DFT results

Calculations on ordered In0.5Ga0.5N (#156) with DFT (r2SCAN) yield a directional harmonic mean hole mass ⟨1/m_h*⟩⁻¹ of 0.243 m_0.
Calculations on ordered Mg0.5Cd0.5Te (#156) with PBE+SOC yield a directional harmonic mean hole mass ⟨1/m_h*⟩⁻¹ of 0.257 m_0.
With DFT (r2SCAN), we obtain for chalcopyrite lithium selenogallate a directional harmonic mean hole mass ⟨1/m_h*⟩⁻¹ of 0.458 m_0.
Calculations on cubic strontium difluoride (#225) with DFT (PBE) (remark: doubtful) yield a directional harmonic mean hole mass ⟨1/m_h*⟩⁻¹ of 2.292 m_0.
Calculations on ordered Ga1.5Al0.5O3 (#8) with PBE+SOC yield a directional harmonic mean hole mass ⟨1/m_h*⟩⁻¹ of 3.640 m_0.
With DFT (PBE), we obtain for Ba2OFCl (Cmme) (remark: doubtful) a directional harmonic mean hole mass ⟨1/m_h*⟩⁻¹ of 2.857 m_0.
Calculations on germanium(II) fluoride (#19) (-1.5% isotropic strain within the (100) plane) with rev-vdW-DF2 yield a directional harmonic mean hole mass ⟨1/m_h*⟩⁻¹ of 2.335 m_0, a strain-induced change in total energy of 0.711 meV per atom and an average in-plane normal stress (+ tensile, − compressive) of -0.367 GPa.
With DFT (r2SCAN), we obtain for caesium magnesium fluoride (#221) a directional harmonic mean hole mass ⟨1/m_h*⟩⁻¹ of 1.303 m_0.
Calculations on ordered Cd0.5Zn0.5Te (#115) (-0.8% [001] uniaxial strain) with PBEsol+D3(BJ) yield a directional harmonic mean hole mass ⟨1/m_h*⟩⁻¹ of 0.188 m_0, a strain-induced change in total energy of 0.154 meV per atom and a uniaxial stress (tension positive) of -0.208 GPa.
Calculations on a sheet of W2S3Se with DFT (PBE) yield a directional harmonic mean hole mass ⟨1/m_h*⟩⁻¹ of 0.425 m_0.
With DFT (PBE), we obtain for Sr3Zr2TiO9 (Cmmm) a directional harmonic mean hole mass ⟨1/m_h*⟩⁻¹ of 1.412 m_0.
With DFT (r2SCAN), we obtain for AlBN2 (#26) (under uniaxial strain of +3% in the [100] direction, other dimensions fixed) (remark: doubtful) a directional harmonic mean hole mass ⟨1/m_h*⟩⁻¹ of 0.973 m_0.
Calculations on HgBe3S2Se2 (Pmm2) (+2% biaxial strain in the (010) plane) with PBEsol+D3(BJ) yield a directional harmonic mean hole mass ⟨1/m_h*⟩⁻¹ of 0.632 m_0.
Calculations on TiSiO4 (Cmmm) with DFT-LDA yield a directional harmonic mean hole mass ⟨1/m_h*⟩⁻¹ of 1.778 m_0, a G_H of 152.7 GPa and a Hill Young's modulus E_H of 386.5 GPa.
With DFT (PBEsol), we obtain for LiPb2O6I (Fm-3m) (+3% biaxial strain in the (111) plane) (remark: doubtful) a directional harmonic mean hole mass ⟨1/m_h*⟩⁻¹ of 1.741 m_0.
Calculations on tungsten sulfide selenide (#187) with GFN1-xTB (tight binding) yield a directional harmonic mean hole mass ⟨1/m_h*⟩⁻¹ of 0.725 m_0.